DFT results

Hf(NEtMe)4 adsorbed on Si0.5Ge0.5(100)-(2×1), with one Cl on each dimer atom (coverage 0.41 per nm², intact) was studied in r2SCAN+rVV10 (remark: not checked against measurements; the gap nearly closes, so it's sensitive to the cell and method; one random arrangement of the alloy), where its adsorption energy (negative if bound) equals -0.67 eV.
Within ωB97M-V//ωB97X-D3(BJ), the gas-phase ion-pair formation e⁻ + HfHF2 → HfF2⁺ + H⁻ + e⁻ (remark: not checked against measurements) is found to have a thermochemical threshold energy at 0 K of 9.91 eV.
A C atom (bonded to 2 H and C, and to 3 Ru of the surface) of intact adsorbed (2,4-dimethylpentadienyl)(ethylcyclopentadienyl)ruthenium on bare Ru(0001) (coverage 0.99 per nm²) was studied in r2SCAN ΔSCF on r2SCAN+rVV10 geometries (remark: its lab check passed, but had no case like this; partly dissociated, with a bond stretched by over 18%), where its core-level C 1s binding energy (from the Fermi level, calibrated to one measured line) equals 284.77 eV.
An O atom (bonded to 1 In, 1 Ga and 1 Zn; 3.15 Å from the defect) at interstitial H (charge -1; as H on metal; nearest metals Zn at 1.7 Å, Ga at 1.8 Å, Ga at 3.0 Å, Zn at 3.3 Å and Ga at 3.3 Å) in amorphous InGaZnO4 generated with a cooling rate of 3 K/ps was studied in r2SCAN meta-GGA (remark: not checked against measurements; a learned potential made the glass; usually not the lowest form at this charge; includes a lasting rearrangement of the glass; without the cell's charged background, about 0.2 eV higher per unit of positive charge; with the core hole its sign may differ), where its initial-state O 1s binding-energy shift (relative to its element's mean in the defect-free film) equals -0.28 eV and its initial-state O 1s binding-energy shift (relative to the same atom without the defect) equals 0.08 eV.
An O atom (bonded to 2 In and 1 Ga; 2.20 Å from the defect) at interstitial H (charge -1; as a hydroxyl; nearest metals Ga at 2.4 Å, Zn at 2.7 Å, Ga at 2.9 Å, In at 3.1 Å and In at 3.2 Å) in amorphous In-Ga-Zn oxide (In:Ga:Zn = 1:3:2) was studied in HSE06 on r2SCAN geometries (remark: such values missed their lab check; a learned potential made the glass; metals trap two of the electrons, and in HSE06 such forms are almost never as stable as charge +1; includes a lasting rearrangement of the glass), where its quadrupole coupling C_Q of ¹⁷O equals 5.81 MHz.
Within r2SCAN meta-GGA, an O atom (neighbours Zn at 1.96 Å (which has 4 O), Zn at 2.08 Å (4 O), In at 2.19 Å (6 O), In at 2.30 Å (4 O); 3.78 Å from the defect) at an O vacancy (charge +1; the missing O was bonded to 1 In and 2 Zn; nearest metals Zn at 1.8 Å, In at 2.0 Å, Zn at 2.3 Å, Zn at 3.4 Å and Zn at 3.5 Å) in a-InZnO (In:Zn = 1:1) (remark: not checked against measurements; a learned potential made the glass; this form is never the stable one in HSE06) is found to have an isotropic ¹⁷O hyperfine coupling of -29.8 MHz, a principal ¹⁷O hyperfine value (smallest in size) of -19.8 MHz, a principal ¹⁷O hyperfine value (middle in size) of -20.1 MHz and a principal ¹⁷O hyperfine value (largest in size) of -49.7 MHz.
Within HSE06 on r2SCAN+rVV10 geometries, monoclinic (P21/c) Hf0.5Zr0.5O2 with Yb on 18.8% of the cation sites and compensating vacancies on 4.69% of the O sites (stress-free, one quasi-random Hf13Zr13Yb6O61 cell) (remark: not checked against measurements; the polar phase is strongly distorted; the monoclinic phase is strongly distorted; 4f levels left out) is found to have a highest filled level relative to the polar Pca21 phase's (aligned at the anions) of -0.01 eV and a lowest empty level relative to the polar Pca21 phase's (aligned at the anions) of 0.33 eV.
Within r2SCAN-D4//ωB97X-D3(BJ), the gas-phase dissociative ionization e⁻ + RhFCl2 → RhFCl + Cl⁺ + 2 e⁻ (remark: not checked against measurements) is found to have a thermochemical threshold energy at 0 K of 15.62 eV.
The reaction MoO2Br* + H2 → MoHO2* + HBr on N-MoO2Br* on amorphous Si3N4 (4.3 NH2 nm⁻², 4.3 NH nm⁻²) formed from MoO2Br2 and N-H* by HBr elimination (in-plane cell area 1.16 nm², pressure of the gas 10 Pa) was studied in transition-state theory on HSE06-D3(BJ)//r2SCAN+rVV10 (remark: not checked against measurements; its edge-sharing tetrahedra may be unusually reactive; one patch of a glass that a learned potential made; the adsorbed by-product has given its proton to another atom; the precursor's own reaction is doubtful; the slab has a lower form), where its log10 of the reverse rate constant in s⁻¹ (250 °C) equals 7.1, its Arrhenius activation energy of desorption of the gaseous product (250 °C) equals 0.81 eV and its log10 of the rate constant of desorption of the gaseous product in s⁻¹ (250 °C) equals 7.7.
Within RPBE, tetragonal Ni3Ta (remark: not checked against measurements) is found to have a product ρλ of resistivity and mean free path (constant mean free path, along a) of 12.9 ×10⁻¹⁶ Ω m², a product ρλ of resistivity and mean free path (constant mean free path, along c) of 16.1 ×10⁻¹⁶ Ω m² and a product ρλ of resistivity and mean free path (constant mean free path, averaged over directions) of 13.9 ×10⁻¹⁶ Ω m².
an intermediate of the gas-phase ligand exchange WCl6 + BH3 → WHCl5 + BH2Cl (singlet, with both the old and the new bonds) was studied in ωB97X-D3(BJ), where its entropy at 298 K and 1 bar relative to the separated reactants equals -139.0 J/(mol K), its W-B distance (additional bond between the two reactants) equals 2.72 Å, its W-B Mayer bond order (additional bond between the two reactants) equals 0.20 and its total Hirshfeld charge on the first reactant's atoms equals 0.13 e.
the gas-phase reaction Zr(N(CH3)2)4 + cyclo[CH2SiH2CH2SiH2] → Zr(CH2SiH2CH2SiH2N(CH3)2)(N(CH3)2)3 (second reactant: a molecular model of a carbosilane ring of two Si; surface modeled: a low-k organosilicate) was studied in ωB97X-D3(BJ) (remark: the new group bends back onto the metal, which a surface may not allow), where its reaction entropy at 298 K and 1 bar equals -213.4 J/(mol K) and its zero-point contribution to the reaction enthalpy equals 12.8 kJ/mol.
the bcc Mo(110) / 7 atomic planes of N-terminated rock-salt TiN(111) / fcc Cu(111) junction (bottom/middle/top, surface cell ratio 10:9:12, ε_max = 1.9%, in-plane rotation of close-packed rows between adjacent crystals 0° (lower interface), 29° (upper interface)) was studied in PBEsol + Landauer transport (remark: the same calculation in r2SCAN missed its lab check on sharp joins of pure metals; an idealized interface), where its specific resistance equals 4.75 fΩ m², its mean electron reflection probability (incident from the lower Mo) equals 85.3 %, its mean electron reflection probability (incident from the upper Cu) equals 84.0 % and its Landauer conductance per area equals 0.1784 ×10¹⁵ S/m².
Within HSE06-D3(BJ)//r2SCAN+rVV10, the etch step (*Si)2(*SiF)Si• + HF(g) → (*Si)2(*SiF)SiF + H(g) (the dangling bond taking F from HF) on silicon (100)-(2×1) with a single fluorine on each dimer atom (1.18 nm^2 surface supercell) (remark: not checked against measurements) is found to have a reaction energy (from the separated reactants to the separated products) of 0.35 eV.
A N-on-P substitution (N(P)) in zinc-blende aluminum phosphide (charge-neutral) was studied in HSE06 (partly with r2SCAN force constants) + T-matrix (remark: not checked against measurements), where its resonant phonon-scattering frequency equals 6.5 THz.
Within r2SCAN+rVV10, ZrO2 (Pca2₁) ((111)-oriented film, -3% biaxial strain) is found to have a mean Bader charge of Zr of 2.68 e and a mean Bader charge of O of -1.34 e.
polar orthorhombic (Pca21) Hf0.5Zr0.5O2 with Si on 3.12% of the cation sites and uncompensated vacancies on 3.12% of the O sites (stress-free, one quasi-random Zr16Hf15SiO62 cell) was studied in DFT (PBEsol) (remark: not checked against measurements), where its mean static permittivity (at fixed strain) equals 25.1, its mean optical permittivity equals 5.79, its static permittivity along the long axis a (at fixed strain) equals 22.0, its static permittivity along b (at fixed strain) equals 26.8 and its static permittivity along the polar axis c (at fixed strain) equals 26.4.
Within DFT (PBEsol), polar orthorhombic HfO2 (space group 29) with cation-site Al at 6.25% and compensating O vacancies on 1.56% of the O sublattice ((001) epitaxial film, +1% biaxial strain, alloy modeled by one Hf30Al2O63 SQS) (remark: not checked against measurements) is found to have a mean static permittivity (at fixed strain) of 24.6, a static permittivity normal to the film (at fixed strain) of 26.5, a mean optical permittivity of 5.02, a static permittivity along the long axis a (at fixed strain) of 20.6, a static permittivity along b (at fixed strain) of 26.8 and a static permittivity along the polar axis c (at fixed strain) of 26.5.
Within ωB97M-V//ωB97X-D3(BJ), the gas-phase dissociation SiMe2Br⁻ → SiMeBr⁻ + CH3 (remark: not checked against measurements) is found to have a dissociation energy at 0 K of 3.14 eV.
Within HSE06 on r2SCAN geometries, an O atom (bonded to 1 In and 2 Zn at 1.86 to 1.97 Å) in non-crystalline In–Ga–Zn oxide with [In]:[Ga]:[Zn] = 1:1:4 (pristine structure from quench run 1) (remark: such values missed their lab check; a learned potential made the glass) is found to have a quadrupole coupling C_Q of ¹⁷O of 4.68 MHz.
one N atom replacing one O atom in amorphous In-Zn oxide (In:Zn atomic ratio 1:2) (on a fourfold O site with Zn (1.95, 2.03 Å) and In (2.12, 2.51 Å) neighbors in the pristine host, Fermi energy at the conduction band edge, with respect to ½N2 and ½O2) was studied in HSE06 (relaxed in HSE06) (remark: a learned potential made the glass; not checked against measurements, and a related check on crystals missed; one site in one model; includes a lasting rearrangement of the glass), where its formation energy (charge +1) equals 5.24 eV.
Within ωB97M-V//ωB97X-D3(BJ), the gas-phase dissociation AlH3(AsH3) → AlH3 + AsH3 (remark: not checked against measurements) is found to have a bond dissociation energy at 0 K of 0.41 eV.
Within harmonic transition-state theory on optB88-vdW//rev-vdW-DF2, the reaction SiHCl2* → SiHCl* + Cl* on Si-terminated MnP-type RhSi(011) (axes b < a < c) (remark: the same calculation in rev-vdW-DF2 missed its lab check on barriers) is found to have a log10 of the forward rate constant in s⁻¹ (200 °C) of 12.5, a log10 of the forward rate constant in s⁻¹ (300 °C) of 12.5, a log10 of the forward rate constant in s⁻¹ (400 °C) of 12.6 and a log10 of the backward rate constant in s⁻¹ (300 °C, per site at unit coverages) of 9.4.
Within r2SCAN + transition-state theory, hydrogen interstitial (H_i) in a-In-Ga-Zn-O with In:Ga:Zn = 1:3:6 (mean across samples) (remark: a learned potential made the glass; the activation energy is too high, to judge by measurements) is found to have a log10 of the defect's diffusivity in cm²/s (at 100 °C, Fermi level at the conduction band minimum, with trapping at charge -1) of -16.1, a log10 of the defect's diffusivity in cm²/s (at 200 °C, Fermi level at the conduction band minimum, with trapping at charge -1) of -13.0, a log10 of the defect's diffusivity in cm²/s (at 300 °C, Fermi level at the conduction band minimum, with trapping at charge -1) of -11.0 and a log10 of the defect's diffusivity in cm²/s (at 400 °C, Fermi level at the conduction band minimum, with trapping at charge -1) of -9.6.